Simulation summary

With RPBE//r2SCAN+rVV10, we obtain for the ligand transfer F* + SiBr4 → Br* + SiFBr3, which hands Br to a top Zr atom (originally bonded to 6 F) on β-ZrF4(-111) (1.80 nm² cell) (remark: not checked against measurements) an adsorption energy before reaction (negative if bound) of 0.40 eV, a reaction energy (from the separated reactants to the separated products) of -0.08 eV, a reaction energy (from the separated reactants to the adsorbed products, before desorption) of 0.28 eV and a desorption energy of the gaseous product of -0.37 eV. Calculations on a Ga atom (with a share of the trapped electrons; neighbours O at 1.86, 1.90 and 1.91 Å; nearest metal Ga at 2.61 Å; 3.68 Å from the defect) at interstitial H (charge -1; as a hydroxyl; nearest metals Ga at 2.4 Å, Ga at 2.6 Å, Zn at 2.7 Å, Ga at 3.0 Å and Ga at 3.2 Å) in amorphous Ga-Zn oxide (Ga:Zn = 5:1) with DFT (r2SCAN) (remark: not checked against measurements; a learned potential made the glass; metals trap two of the electrons; includes a lasting rearrangement of the glass; without the cell's charged background, about 0.2 eV higher per unit of positive charge; with the core hole its sign may differ) yield an initial-state Ga 1s binding-energy shift (relative to its element's mean in the defect-free film) of -0.02 eV and an initial-state Ga 1s binding-energy shift (relative to the same atom without the defect) of 0.21 eV. Calculations on the reaction C-H* + ZnEt2 → C-ZnEt* + C2H6 (ligand exchange on a hydrogen-ended surface) on hydrogen-terminated diamond(111), with every top C atom carrying one hydrogen atom (lateral cell area of 0.88 nm²) with transition-state theory on ωB97M-V//r2SCAN+rVV10 with a CCSD(T) cluster correction (remark: not checked against measurements) yield a log10 of the rate of crossing the barrier in s⁻¹ (from the gas at 1 Torr, per free site, 100 °C) of -29.1, a log10 of the rate of crossing the barrier in s⁻¹ (from the gas at 1 Torr, per free site, 200 °C) of -22.8, a log10 of the rate of crossing the barrier in s⁻¹ (from the gas at 1 Torr, per free site, 300 °C) of -18.6, a log10 of the rate of crossing the barrier in s⁻¹ (from the gas at 1 Torr, per free site, 400 °C) of -15.7, a log10 of the rate constant of crossing the barrier in s⁻¹ (from the adsorbed state, 100 °C) of -24.3 and a log10 of the rate constant of crossing the barrier in s⁻¹ (from the adsorbed state, 200 °C) of -16.5. Calculations on a free-standing (011) slab of polar orthorhombic (Pca21) HfO2 with 8 cation layers (polarization axis c, -1.5% applied biaxial strain, 1 OH⁻ bound to the positively poled surface and as many H⁺ to the negatively poled one per 36 Å² cell) with PBEsol on r2SCAN+rVV10 geometries (remark: not checked against measurements; the bare film is only metastable) yield an energy change from the bare film (per pair of charges put on the faces, taking up H2O, negative if favorable) of -3.636 eV. Calculations on interstitial H in amorphous In-Ga-Zn oxide (In:Ga:Zn = 5:1:3) (Fermi level at the conduction band minimum, against ½H2) with HISS (remark: a learned potential made the glass; the activation energy is too high, to judge by measurements) yield a standard deviation over samples of the lowest formation energy plus long-range migration barrier (charge +1) of 0.10 eV. With HSE06 ΔSCF on r2SCAN geometries, we obtain for an O atom (neighbours Ga at 1.81 Å (which has 4 O), In at 2.06 Å (5 O), In at 2.11 Å (6 O); 2.13 Å from the defect) at an O vacancy (charge +2; the missing O was bonded to 1 In, 1 Ga and 1 Zn; nearest metals Ga at 2.4 Å, In at 2.5 Å, Zn at 2.6 Å, Ga at 2.8 Å and Zn at 3.3 Å) in low-density a-InGaZnO4 (ρ = 5.24 g/cm³) (remark: not checked against measurements; a learned potential made the glass; without the cell's charged background, about 0.2 eV higher per unit of positive charge) a core-level O 1s binding-energy shift (relative to its element's mean in the defect-free film) of 0.68 eV. Calculations on an O atom (bonded to 2 Ga and 1 Zn; 2.85 Å from the defect) at interstitial H (charge -1; as a hydroxyl; nearest metals Zn at 2.4 Å, Ga at 2.4 Å, Zn at 2.5 Å, Zn at 2.6 Å and Ga at 2.6 Å) in amorphous indium gallium zinc oxide with an atomic ratio of In:Ga:Zn = 1:3:6 with HSE06 on r2SCAN geometries (remark: such values missed their lab check; a learned potential made the glass; metals trap two of the electrons, and in HSE06 such forms are almost never as stable as charge +1; includes a lasting rearrangement of the glass; the sign means little, as η is near 1) yield a quadrupole coupling C_Q of ¹⁷O of -4.61 MHz. With DFT-PBEsol, we obtain for volume diffusion of In in fcc Rh (remark: the same calculation in r2SCAN missed its lab check) an energy of the substitutional In above the most stable state of In there of 0.00 eV and an energy of the pair of substitutional In and a vacancy on Rh sites above the most stable state of In there of 1.74 eV. With HSE06//r2SCAN+rVV10, we obtain for tetragonal SrTiO3(001) with TiO2 termination, initially bare, after exchange of 7.4 O/nm², each for 2 F (A = 1.21 nm² per surface cell) (remark: a rebuilt layer, which a real surface needn't reach; the slab may be too thin) a shift of the vacuum level from the unmodified surface (against the potential deep in the slab) of 0.08 eV. Calculations on Se incorporated on the O sublattice in beta-Ga2O3 (charge +3, spin 1/2, on the O site with 3 Ga at a mean 1.91 Å, about C1 symmetry, nucleus: O with 1 Se at 1.78 Å and 2 Ga at 1.96 to 2.21 Å, 1.78 Å from the atom with the most spin) with hybrid DFT (HSE06) (remark: this charge is never the stable one) yield a net p spin on the atom (in its PAW sphere) of 0.060 electrons. Calculations on HF2⁻-induced Si–O bond scission in Si(CH3)F2–OSiH3 (low-k OSG cluster model) in aqueous solution (associative pathway, 3 additional explicit waters, etchant concentration 1 mol/L) with DLPNO-CCSD(T)/CBS//B3LYP-D4 plus ωB97M-V/SMD solvation (remark: this method missed its lab check; the vibrations don't confirm a saddle) yield a Gibbs energy of the second transition state relative to the separated reactants (H transfer, 25 °C) of 42.7 kJ/mol and a Gibbs energy of the third transition state relative to the separated reactants (Si-O breaks, 25 °C) of 53.5 kJ/mol. Calculations on F on O's site in amorphous In-Ga-Zn oxide (In:Ga:Zn = 5:1:6) (at an O site originally bonded to In at 2.14 Å, In at 2.20 Å, In at 2.21 Å) with DD-PBE0 (remark: a learned potential made the glass; not checked against measurements; one site in one model) yield a Fermi level, counted upwards from the conduction band minimum, at which the ion takes two electrons and parts into a neutral O vacancy and a distant ion (charge +1) of 0.28 eV.